Simulation summary

| Compound | System | Method | Remark | Result |
|---|---|---|---|---|
| α-cristobalite SiO$_{2}$(101) with 4.9 ≡Si-OH per nm² (one OH per surface Si bearing it) | etch step (*CH2)(*O)2SiF + H(g) → (*O)2SiF• + *CH3 (H• breaking the Si-C back bond, from the C side; CH2 in place of one of the site's O neighbours), surface area of 1.63 nm² per cell | ωB97M-V//r2SCAN+rVV10 | r2SCAN+rVV10 missed its lab check on barriers; semilocal DFT tends to lower or remove radicals' barriers | barrier height measured from the adsorbed state 1.45 eV; E$_{TS}$ − E$_{separated}$ reactants 1.50 eV; overall barrier height, max(E$_{j}$ − E$_{i}$) for state j after state i 1.50 eV |
| Cl-terminated Si(001)-(2×1) with rebonded SB steps | reaction SiH3(g) + Cl* → SiH3Cl(g) (abstraction by a radical) at a surface Si atom that is rebonded to a step, A = 4.73 nm² per surface cell | RPBE//r2SCAN+rVV10 | r2SCAN+rVV10 missed its lab check on barriers; a barrierless path may exist; an electron probably moves on adsorption; the surface has already gained unpaired spins | ΔE‡ (from the adsorbed state) -0.12 eV |
| clean Si0.5Ge0.5(001)-2×1, strained to the lattice of Si (−2.0%) | reaction SiH3CH3(g) → SiH2CH3* + H* (dissociative adsorption; SiH2CH3 goes to the Si atom and H to the Ge atom) at the two atoms of one dimer (bare Si and bare Ge), 2.36 nm² cell | RPBE//r2SCAN+rVV10 | r2SCAN+rVV10 missed its lab check on barriers; one random arrangement of the alloy | ΔE‡ (from the adsorbed state) 0.49 eV; E$_{TS}$ − E(separated reactants) 0.66 eV; reverse activation barrier E$_{a}$(rev) 1.85 eV; overall kinetic barrier (largest cumulative energy climb between any state and a later one) 0.66 eV |
| clean TiN(100) surface | reaction [C5H7O2]* + Mo(PhEt)2 → [C5H7O2]Mo(PhEt)* + PhEt (Mo(PhEt)2 = bis(ethylbenzene)molybdenum) at a full inhibitor layer of acetylacetone (enol) (bound by Hacac → C5H7O2* + ½ H2; 3.4 per nm²), less one molecule per cell,, A = 1.78 nm² per cell | rev-vdW-DF2//r2SCAN+rVV10 | not checked against measurements; from a constrained structure, not a true saddle; its electronic state is in doubt | barrier height measured from the adsorbed state 3.17 eV |
| amorphous HfO$_{2}$ film surface with an areal OH density of 6.7/nm² | reaction C2H5S* + H* → EtSH at a full inhibitor layer of ethanethiol (bound by EtSH + OH* → C2H5S* + H2O; 3.3 per nm²), A = 1.19 nm² per cell | optB88-vdW//r2SCAN+rVV10 | r2SCAN+rVV10 missed its lab check on layers' densities and losses; one patch of a glass that a learned potential made; the reference surface relaxed to a lower form | barrier height 0.73 eV; reaction energy with products adsorbed 0.72 eV; ΔE$_{rxn}$ to the separated products 2.26 eV; desorption energy of the gaseous by-product 1.54 eV |
| H-terminated 4H-SiC(0001) (one H per surface Si atom) | etch step (*C)3SiH + H2O(g) → (*C)2SiH(OH) + *CH (H2O breaking the Si-C back bond), simulation cell of 0.98 nm² | HSE06-D3(BJ)//r2SCAN+rVV10 with a ωB97M-V cluster correction | r2SCAN+rVV10 missed its lab check on barriers; on the hexagonally stacked one of this polytype's two terraces | barrier height ΔE‡ above the adsorbed pre-reaction complex 2.45 eV; energy of the transition state with respect to the infinitely separated reactants 2.35 eV; backward barrier 1.43 eV; E$_{a}$,overall (largest value of later-state energy minus earlier-state energy) 2.45 eV |
| hydroxylated monoclinic ZrO$_{2}$($\bar{1}$11) facet bearing 4.5 bridging OH groups per square nanometer | reaction butanal → C4H7O* + H* (as an enolate), A = 1.33 nm² per cell | ωB97M-V//r2SCAN+rVV10 | r2SCAN+rVV10 missed its lab check on barriers; includes a rearrangement of the surface | barrier height measured from the adsorbed state 0.74 eV |
| clean (111) surface of copper | reaction WCl5 → WCl4* + Cl*, A = 0.88 nm² per cell | rev-vdW-DF2//r2SCAN+rVV10 | r2SCAN+rVV10 missed its lab check on barriers | barrier height measured from the adsorbed state 0.25 eV; energy of the transition state with respect to the separated reactants -1.67 eV |